Simulation summary

Formula  Theory  Remark  Result
splitting of Mo(CO)5* into co-products Mo(CO)4* and CO* on the (110) face of molybdenum  optB88-vdW//rev-vdW-DF2  the same calculation in rev-vdW-DF2 missed its lab check; the barrier may be too low, as DFT didn't follow the whole path  activation energy from the adsorbed reactant 0.21 eV
the reaction BF3* → BF2* + F* on Ru(0001)  r2SCAN+rVV10//rev-vdW-DF2  the same calculation in rev-vdW-DF2 missed its lab check  activation energy from the adsorbed reactant 0.57 eV; transition-state energy referenced to the vapor-phase reactant 0.25 eV